First-principles data

crystal	system	functional	remark	adsorption energy before reaction (negative if bound) [eV]	reaction energy (from the separated reactants to the separated products) [eV]	reaction energy (from the separated reactants to the adsorbed products, before desorption) [eV]	desorption energy of the gaseous product [eV]
Cl-covered Si(111)	reaction H(g) + Cl* → HCl(g) (abstraction by a radical) at a surface Si atom, 1.15 nm² cell	r2SCAN+rVV10	not checked against measurements	-0.05	-0.40	-0.65	0.25
α-cristobalite SiO2(101) with 4.9 single silanols per nm²	etch step (*O)3Ge(OH) + HF(g) → (*O)3GeF + H2O(g) (HF replacing OH; Ge in place of the reacting Si atom), 1.63 nm² cell	HSE06-D3(BJ)//r2SCAN+rVV10	not checked against measurements	-0.62	-0.10	-0.77	0.67